DFT results

Crystal, Space group, System, Method, Result
BiZn₂O₆H₃, "P2₁/m, no. 11", -, DD-RSH-CAM with spin-orbit coupling, calculated E_g^dir − E_g (DD-RSH-CAM) 0.05 eV
Ta₁₅C₁₄, "Immm, no. 71", -, DFT (r2SCAN), net magnetic moment μ 0.00 Bohr magnetons per atom
Pu₂SrO₄, "Pnma, no. 62", -, DFT (r2SCAN), mean atomic volume 15.6 A^3/atom
La2GaOBrF, Cmcm, -, r²SCAN+rVV10, ρ_calc 6.16 g cm⁻³; atomization energy per atom 5.57 eV atom⁻¹; DOS at E_F 0.281 per eV per atom
VAlB4, Immm, -, DFT (r2SCAN), ρ_calc 4.10 g cm⁻³; formation energy with respect to competing phases 23 meV per atom; DOS at E_F 0.21 per eV per atom
AlZnAsS, "R3m, no. 160", -, r²SCANh, mean atomic volume 21.2 A^3/atom
Fe₄Zr₃Ge₂Si₂, "Immm, no. 71", -, DFT (r2SCAN), mean E_vac for a set of vacancies 1.98 eV
Al₇Te₈I₅, "P1, no. 1", -, r²SCAN+rVV10, bulk modulus 21 GPa
Zr₇CoBr₆, "R3̄, no. 148", -, DFT (r2SCAN), maximum local magnetic moment 1.47 μB; J_s 0.00 T; E(lowest non-FM order) − E(FM) -28 meV per magnetic atom
V₂B₅, "C2/m, no. 12", no spin, DFT (r2SCAN), ρ_calc 4.85 g cm⁻³; atomization energy per atom 6.36 eV atom⁻¹; DOS at E_F 0.383 per eV per atom
Ag₈In₇CmTe₁₂Se₄, "P1, no. 1", -, hybrid DFT (HSE06), calculated band gap 1.11 eV
TlGaTe2, I4/mcm, -, r²SCAN+rVV10, ρ_calc 7.18 g cm⁻³; formation energy with respect to competing phases -75 meV per atom; atomization energy per atom 3.04 eV atom⁻¹